DFT results

Calculations on PbY6O12 in P-1 with r2SCAN shifted to the HSE06 gap yield a calculated onset above band gap of 0.18 eV, an onset of direct absorption at 10 per μm of 2.15 eV, a direct absorption at 589 nm of 6.0 per μm and an efficiency of an ideal solar cell 0.5 μm thick by direct absorption of 22.6 %. With DFT (r2SCAN), we obtain for RbPu2F7 in Cmmm a magnetic moment of 1.00 μB per atom. With DFT (r2SCAN), we obtain for CaRh5As2 in Immm an electrons per atom (filled shells, Rh 4d) of 8.3, a band centre from the Fermi level (filled shells, Rh 4d) of -2.44 eV, an electrons per atom (filled shells, As 4s) of 1.6, a band centre from the Fermi level (filled shells, As 4s) of -12.38 eV, an electrons per atom (filled shells, As 4p) of 3.4 and a band centre from the Fermi level (filled shells, As 4p) of -4.99 eV. With r2SCAN+rVV10, we obtain for Ba4PI2Br in P2/m a formation energy of -1.74 eV per atom. Calculations on Ta5VSb2 in P-4m2 with DFT (r2SCAN) yield a states at the Fermi level per eV per atom of its element (Ta 5d) of 0.34, a states at the Fermi level per eV per atom of its element (V 3d) of 0.72, a states at the Fermi level per eV per atom of its element (Sb 5s) of 0.003 and a states at the Fermi level per eV per atom of its element (Sb 5p) of 0.019. With DFT (r2SCAN), we obtain for CsKAgF6 in C2 a distance to the next valence band of its spin of 1.17 eV and a distance to the valence top of the other spin of 1.03 eV. Calculations on the 121Sb Mössbauer spectrum of Mn3Cr2Sb(PO4)6 in P1 with DFT (r2SCAN) yield an isomer shift against InSb (Sb) of 9.00 mm/s, a quadrupole coupling (Sb) of -1.09 mm/s, a field gradient Vzz (Sb) of 2.48 ×10²¹ V/m² and a field gradient's asymmetry (Sb) of 0.77. Calculations on Rb2(O2)Br2 in P-3m1 with r2SCAN+rVV10 shifted to the HSE06 gap yield a refractive index at long wavelengths of 1.56, an electronic permittivity of 2.43, a refractive index at 589 nm of 1.60, a birefringence at long wavelengths of 0.045, a birefringence at 589 nm of 0.034 and a Abbe number of 15.